LDA predicts that a neutral Sc-on-La antisite in LaScZn4 (F-43m) (24-atom cell, from the pure elements) (remark: doubtful: it includes the strain energy of another functional's geometry) has a formation energy E<sub>f</sub> of 0.26 eV.